Calculated properties

ordered Hf0.5Ti0.5Se2, zirconium substituting for hafnium in a sheet, 1 in 6
functional: r²SCAN
energy of substitution: -0.05 eV

CoNiGeSi in P21/m, no. 11, (010) slab, 9.7 Å film
functional: r²SCAN
WF: 4.66 eV

ordered Hf0.5Ti0.5Si in R-3m, no. 166, (11-20) slab, 3.8 Å film
functional: GGA-PBEsol
surface formation energy: 2.17 J/m2

MoSTe in Cm, no. 8, sheet, 2 layers
functional: rVV10
remark: doubtful
E_vac − E_CBM: 4.69 eV

CsCl-type IrGa, (110) slab, 10.8 Å film
functional: DFT-LDA
WF: 5.26 eV

WMoReS6 in Cm, sheet, 2 layers
functional: optB88-vdW
density of states N(E) averaged over approximately EF ± 0.2 eV: 0.455 states/eV per atom

Na3HF2 in C2/m, no. 12, (100) slab, 5.0 Å film
functional: PET-OMat-S (machine-learned potential)
surface formation energy: 0.55 J/m2

CaMg2CdN2I2 in Cmm2, no. 35
functional: GGA-PBEsol
mean Ca–neighbor distance (2 nearest neighbors): 2.300 angstrom

SnSi7C6Ge2 in Pm, no. 6
functional: SevenNet-0 (machine-learned potential)
arithmetic mean of the Voigt and Reuss shear moduli: 66.85 GPa
polycrystalline Young's modulus (Hill): 175.3 GPa
νH: 0.311
Vickers hardness predicted by an empirical model: 10.09 GPa

Li4AgCuBi2 in R3m, Sn substituting for Bi (next to 3 Ag, 1 Cu and 10 Li), 25% Sn
functional: GGA-PBEsol
cell length a: 4.602 angstrom
c-axis length: 22.65 angstrom
mean dopant-site bond length (CN = 14): 2.966 angstrom
volumetric strain based on volume per atom: -2.862 %

Co2Ag2SiGe3 in Pm, no. 6
functional: r2SCAN+rVV10
remark: doubtful: it includes the strain energy of another functional's geometry
E_mix (ref. CoAgSi2 and CoAgGe2, both Pmc21): -3.226 meV atom⁻¹

Sb8Te4SeS7 in Pm, no. 6
functional: PBE+D3(BJ)
mean Se–neighbor distance (2 nearest neighbors): 2.718 angstrom
mean Te–neighbor distance (2 nearest neighbors): 2.940 angstrom